First-principles data

Calculations on the reaction Si-H* + Si(OEt)4 → Si-OEt* + SiH(OEt)3 (ligand's swap with surface hydrogen) on Si(100)-(2×1), with one H on each dimer atom (1.18 nm² cell) with r2SCAN+rVV10 (remark: not checked against measurements) yield a binding energy of the reactant to the surface (negative if bound) of -0.58 eV, an E_rxn (non-interacting reactants to non-interacting products) of 0.41 eV, an energy of the separated products relative to the separated reactants for the best site identified of 0.34 eV, a ΔE (separated reactants → adsorbed products, before desorption) of -0.06 eV and a ΔE_des (gaseous product) of 0.47 eV.
Calculations on the reaction O-GaMe2* + AcOH → O-GaMe(OAc)* + CH4 (co-reactant's ligand exchange; following O-H* + GaMe3 → O-GaMe2* + CH4; the grafted Ga is bonded to one O and one OH of the surface) on α-cristobalite SiO2(101) with a single-silanol surface concentration of 4.9 × 10¹⁴ cm⁻² (computational cell spanning 1.63 nm^2) with r2SCAN+rVV10 (remark: not checked against measurements; includes a rearrangement of the surface) yield a binding energy of the reactant to the surface (negative if bound) of -1.03 eV.
Calculations on the etch step (*Ge)3GeI + HI(g) → (*Ge)2GeI2 + *GeH (HI breaking the Ge-Ge back bond) on mono-H-terminated Ge(111), one H per top-layer Ge (in-plane supercell area: 1.25 nm2) with RPBE//r2SCAN+rVV10 (remark: not checked against measurements) yield an adsorption energy E_ads prior to reaction, with negative values for exothermic adsorption of 0.05 eV and a minimum ΔE_rxn over the sites sampled (separated reactants → product) of 1.24 eV.
With rev-vdW-DF2//r2SCAN+rVV10, we obtain for the reaction O-H* + InEt3 → O-InEt2* + C2H6 (first ligand exchange) on hydroxylated α-Al2O3(0001) with 15.3 bridging OH per nm² (computational cell spanning 1.37 nm^2) (remark: not checked against measurements) a binding energy of the reactant to the surface (negative if bound) of -1.21 eV, an E_rxn (non-interacting reactants to non-interacting products) of -1.65 eV, a ΔE (separated reactants → adsorbed products, before desorption) of -1.92 eV and a ΔE_des (gaseous product) of 0.27 eV.
With HSE06-D3(BJ)//r2SCAN+rVV10 with a ωB97M-V cluster correction, we obtain for the reaction Si-N-H* + AlCl3 → Si-N-AlCl2* + HCl (next cycle's ligand exchange; following N-H* + SiCl4 → N-SiCl3* + HCl and then N-SiCl3* + NH3 → N-SiCl2(NH2)* + HCl and then N-SiCl2(NH2)* + NH3 → N-SiCl(NH2)2* + HCl and then N-SiCl(NH2)2* + NH3 → N-Si(NH2)3* + HCl; the grafted Si is bonded to one NH of the surface) on (0001)-oriented beta-Si3N4 with surface concentrations of 6.0 NH2/nm2 and 6.0 NH/nm2 (computational cell spanning 1.50 nm^2) (remark: not checked against measurements) a binding energy of the reactant to the surface (negative if bound) of -2.52 eV, an E_rxn (non-interacting reactants to non-interacting products) of -1.45 eV, a ΔE (separated reactants → adsorbed products, before desorption) of -1.72 eV and a ΔE_des (gaseous product) of 0.27 eV.
With r2SCAN+rVV10, we obtain for the reaction Zn(C2H5)2(g) → ZnC2H5* + C2H5* (dissociative adsorption; ZnC2H5 goes to the As atom and C2H5 to the Ga atom) at two bonded surface atoms (bare Ga and bare As) on GaAs(110) surface without adsorbates (1.35 nm² simulation cell) (remark: not checked against measurements) an E_ads of the unreacted molecule (negative = bound) of -1.00 eV and a reaction energy from separated reactants to product of -1.58 eV.
With r2SCAN+rVV10, we obtain for the ligand transfer F* + AlCl(CH3)2 → CH3* + AlFCl(CH3), which hands CH3 to a top Zr atom (originally bonded to 5 F and 3 O; already with 2 CH3 in place of as many F) on m-ZrO2(-111) fluorinated to 18.0 F per nm² (in-plane supercell area: 1.33 nm2) (remark: not checked against measurements; the starting surface has a lower form; the surface is metastable, as it has a lower form) an adsorption energy E_ads prior to reaction, with negative values for exothermic adsorption of -1.42 eV.
With rev-vdW-DF2//r2SCAN+rVV10, we obtain for the ligand transfer F* + SiCl3(CH3) → Cl* + SiFCl2(CH3), which hands Cl to a top Sn atom (originally bonded to 6 F) on SnF4(001) (in-plane supercell area: 1.65 nm2) (remark: not checked against measurements) an adsorption energy E_ads prior to reaction, with negative values for exothermic adsorption of -0.27 eV, an energy of the separated products relative to the separated reactants of -0.80 eV, a reaction energy before product desorption, relative to the separated reactants of -1.14 eV and an E_des(product) of 0.34 eV.